[DFT (r2SCAN)] Y2Sc3InN6 (space group C2/m): electron effective mass m* = 0.34 mₑ
[rev-vdW-DF2] PbI2 (space group Cmce): electron effective mass m* = 0.32 mₑ
[DFT (PBE)] orthorhombic ordered W0.5Mo0.5O3 (space group Pmc2_1): electron effective mass m* = 0.79 mₑ
[PBE+D3(BJ)] monoclinic Hf3S4Se2 (space group Cm), 2D sheet, thickness of 2 layers (remark: doubtful): electron effective mass m* = 0.40 mₑ
[DFT (PBE)] zinc-blende aluminum phosphide: electron effective mass m* = 0.32 mₑ
[vdW-DF2] tetragonal titanium orthosilicate (space group I4_1md): electron effective mass m* = 2.05 mₑ
[PBE+D3(BJ)] brucite MgH2O2 (space group P-3m1), sheet, 3 layers: electron effective mass m* = 0.83 mₑ
[WC] Br4CdMn, 2D sheet: electron effective mass m* = 0.99 mₑ
[DFT (LDA)] monoclinic AlB2Ga3P6 (space group Cm): electron effective mass m* = 0.35 mₑ
[DFT (r2SCAN)] monoclinic InN3SiZn (space group Cc): electron effective mass m* = 0.25 mₑ
[WC] monoclinic Hf3Pb4S12Zr (space group Pm): electron effective mass m* = 0.67 mₑ
[PBE+D3(BJ)] orthorhombic CdSe2Te2Zn3 (space group Cmm2): electron effective mass m* = 0.08 mₑ
[DFT (r2SCAN)] triclinic GeN4O2Si3 (space group P1): electron effective mass m* = 0.49 mₑ
[revTPSS] tetragonal La2MgO4 (space group I4/mmm): electron effective mass m* = 0.52 mₑ
[DFT (PBEsol)] monoclinic AgAu3Hg4I4Te4 (space group Pm): electron effective mass m* = 0.21 mₑ
[revPBE] rhombohedral C2SiZr (space group R3m): electron effective mass m* = 0.49 mₑ
[DFT (PBE)] Ca2MgP2O8 (space group R-3m): electron effective mass m* = 0.45 mₑ
[DFT (PBE)] triclinic As3Ga4In2P3 (space group P1): electron effective mass m* = 0.05 mₑ
[GLLB-SC] ScHO2 (space group Cmc21): electron effective mass m* = 1.80 mₑ
[DFT (PBE)] orthorhombic AlInN6Sc4 (space group Cmmm) (remark: doubtful): electron effective mass m* = 0.28 mₑ
[DFT (PBEsol)] monoclinic Be2CdSe2Te2Zn (space group Cm): electron effective mass m* = 0.16 mₑ
[DFT (PBE)] Mg4Sn2SiGeN8 (space group P1): electron effective mass m* = 0.23 mₑ
[r2SCAN+D4] Sb2SeTe2 (space group R3m), sheet, 2 layers: electron effective mass m* = 0.12 mₑ
[DFT (r2SCAN)] monoclinic AlInN8Sc6 (space group P2) (remark: doubtful): electron effective mass m* = 0.37 mₑ
[rSCAN] cubic ordered Al0.75Ga0.25P (space group P-43m): electron effective mass m* = 0.43 mₑ
[DFT (PBEsol)] In2AlGaP3As (space group Amm2): electron effective mass m* = 0.09 mₑ
[LAK] rhombohedral GaO3Y (space group R-3c): electron effective mass m* = 0.55 mₑ
[PBE+D3(BJ)] triclinic Br2Cd3Cl4 (space group P-1): electron effective mass m* = 0.34 mₑ
[rVV10] rhombohedral As2PbSe2Te2 (space group R-3m), 2D sheet, thickness of 2 layers: electron effective mass m* = 0.08 mₑ
[DFT (PBE)] trigonal HfSSe (space group P3m1), 2D sheet, thickness of 3 layers: electron effective mass m* = 0.39 mₑ
[DFT (LDA)] rhombohedral Al2GaInO6 (space group R3): electron effective mass m* = 0.30 mₑ
[r2SCAN+D3(BJ)] monoclinic ordered WS1.5Se0.5 (space group Pm) (remark: doubtful): electron effective mass m* = 0.56 mₑ